compound  case  functional  remark  Arrhenius activation energy of molecular desorption (250 °C) [eV]  log10 of the rate constant of molecular desorption in s⁻¹ (150 °C)  log10 of the rate constant of molecular desorption in s⁻¹ (250 °C)  log10 of the rate constant of molecular desorption in s⁻¹ (350 °C)  log10 of the rate constant of molecular desorption in s⁻¹ (450 °C)
amorphous SiO2 surface with an OH density of 4.1 nm⁻²  butyltrihydroxysilane adsorbed, 1.45 nm² supercell  transition-state theory on HSE06-D3(BJ)//r2SCAN+rVV10  not checked against measurements; one patch of a glass that a learned potential made; the slab has a lower form  1.37  3.9  7.0  9.1  10.6